Calculated properties

r2SCAN predicts that an In atom (bonded to 5 O; 3.08 Å from the defect) at an O vacancy (charge +2; the missing O was bonded to 1 In, 2 Ga and 1 Zn; nearest metals In at 2.2 Å, Zn at 2.4 Å, Ga at 2.5 Å, Ga at 2.8 Å and In at 3.1 Å) in amorphous InGaZnO4 cooled from the melt at 3 K/ps (remark: not checked against measurements; a learned potential made the glass; without the cell's charged background, about 0.2 eV higher per unit of positive charge; with the core hole its sign may differ) has an initial-state In 1s core-level binding energy shift relative to the In average in the defect-free film of 0.12 eV and a ΔEB(In 1s, initial state) with respect to the same site in the defect-free cell of 0.22 eV. DD-PBE0 on HSE06 geometries gives Si-site Sb in low quartz (SiO2) (charge 0, spin 1/2, about C1 symmetry, nucleus: Si with 4 O at 1.61 to 1.62 Å, 3.34 Å from the atom with the most spin) a local spin population from Voronoi analysis of 0.003 electrons.